{"compound": "α-Al2O3", "space_group": "R-3c", "system": "vacancy of Al next to interstitial H, charge -1, spin 1/2, about C1 symmetry, nucleus: O with 3 Al at 1.87 to 1.94 Å, with the most spin", "method": "HSE06 hybrid DFT", "isotropic ¹⁷O hyperfine constant A_iso [MHz]": -48.1, "¹⁷O dipolar hyperfine coupling T (A∥ = a_iso + 2T) [MHz]": -120, "¹⁷O NQCC [MHz]": -13.0, "nuclear quadrupole coupling asymmetry η": 0.22, "∫(ρ↑ − ρ↓) dV over the atom's Voronoi cell [electrons]": 0.767, "atomic s spin population ρ_s (PAW sphere) [electrons]": 0.012}
{"compound": "additional molybdenum atom in the amorphous Ti₃₅Al₁₅N₅₀ matrix", "system": "starting positions at the largest voids, after relaxation, mean over sites", "method": "r2SCAN meta-GGA", "remark": "a learned potential made the glass", "QTAIM charge of Mo at the saddle point of the hop with the smallest migration barrier [e]": 0.50, "atomic volume of Mo from Bader analysis, saddle point of the easiest hop [Å³]": 17.9, "local magnetic moment of Mo at the transition state of the lowest-barrier jump [Bohr magnetons]": 0.3, "nearest-neighbour distance of Mo at the saddle point of the lowest-barrier hop [angstrom]": 2.07}
{"compound": "F-terminated α-cristobalite SiO₂(101) (4.9 F nm⁻²)", "system": "etch step (*O)SiF3 + H2O(g) → *OH + SiF3(OH)(g) (H2O breaking the last Si-O back bond; once the site has reacted with 2 HF), in-plane cell area of 1.63 nm²", "method": "r²SCAN+rVV10", "pre-reaction highest occupied energy level of the slab with respect to vacuum [eV]": -9.17, "slab LUMO energy vs. vacuum before the reaction step [eV]": -2.26, "outward dipole moment of the cell at the TS relative to the unreacted surface [e Å]": 0.06}
{"compound": "Ag on In's site in free-standing monolayer InSe", "method": "rev-vdW-DF2", "remark": "such values missed their lab check", "(+1/+2) defect level above the top of the valence band [eV]": -0.78, "(+1/+2) defect level below the bottom of the conduction band [eV]": 2.24, "ε(+2/+1) vs. vacuum [eV]": -6.94, "(0/+1) defect level above the top of the valence band [eV]": -0.20, "(0/+1) defect level below the bottom of the conduction band [eV]": 1.66, "ε(+1/0) vs. vacuum [eV]": -6.36}